beta-tin(II) tetraborate, fluorine at the oxygen position, crystallographic site 2a located at 0, 0.77, 0.34; r2SCAN with HSE06 band edges; number of unpaired electrons in the +1 charge state: 0.00; number of unpaired electrons in the 0 charge state: 1; number of unpaired electrons in the -1 charge state: 0.00